formula	space group	theory	result
francium potassium cerium fluoride (Fr2KCeF6)	No. 225	r2SCAN+U	electrons per atom (filled shells, K 3p) 6.0; band centre from the valence band top (filled shells, K 3p) -13.60 eV; electrons per atom (filled shells, Ce 5d) 1.0; band centre from the valence band top (filled shells, Ce 5d) -6.05 eV; electrons per atom (filled shells, Ce 4f) 1.2; band centre from the valence band top (filled shells, Ce 4f) -0.53 eV
La3CuAg2	P4/mmm	DFT (r2SCAN)	electrons per atom (filled shells, La 5d) 2.3; band centre from the Fermi level (filled shells, La 5d) -1.72 eV; electrons per atom (filled shells, La 4f) 0.2; band centre from the Fermi level (filled shells, La 4f) -1.39 eV; electrons per atom (filled shells, Cu 3d) 9.7; band centre from the Fermi level (filled shells, Cu 3d) -2.99 eV
C16H14N4O4	No. 2	r2SCAN+rVV10	electrons per atom (filled shells, C 2p) 2.6; band centre from the valence band top (filled shells, C 2p) -5.78 eV; electrons per atom (filled shells, H 1s) 0.6; band centre from the valence band top (filled shells, H 1s) -6.24 eV; electrons per atom (filled shells, O 2p) 4.3; band centre from the valence band top (filled shells, O 2p) -4.77 eV
BaPd2InAl intermetallic	No. 129	DFT (r2SCAN)	electrons per atom (filled shells, In 5p) 2.1; band centre from the Fermi level (filled shells, In 5p) -2.74 eV; electrons per atom (filled shells, Al 3p) 2.2; band centre from the Fermi level (filled shells, Al 3p) -2.47 eV